Calculated properties

| Formula | Symmetry | System | Functional | Remark | Work function Φ [eV] | experiment |
|---|---|---|---|---|---|---|
| MnCo5Ga6(001) slab | Immm, No. 71 | thickness t = 6.0 Å | r2SCAN+rVV10 | doubtful | 4.8 | - |
| NiWP2(10-10) slab | P63/mmc, No. 194 | thickness t = 8.6 Å | LDA | - | 5.1 | - |
| V5Mo3(110) slab | P4/mmm, No. 123 | thickness t = 10.7 Å | PBEsol | - | 4.7 | - |
| ordered Hf0.5Zr0.5Sb0.5As0.5(11-20) slab | P-3m1, No. 164 | thickness t = 5.8 Å | rev-vdW-DF2 | - | 4.3 | - |
| ScZrN2(11-20) slab | R-3m, No. 166 | thickness t = 8.0 Å | HSE12s | - | 2.3 | - |
| Au4Cu4Ge | I4/mmm | (001) surface, 7.5 Å film | PBEsol | - | 4.9 | - |
| LaNi2BiSb(100) slab | P4/nmm, No. 129 | thickness t = 4.5 Å | MS-PBEl | - | 3.9 | - |
| Pt(311) slab | - | thickness t = 5.9 Å | r2SCAN+SOC | - | 5.9 | Pt (fcc, Fm-3m): work function 5.32 eV |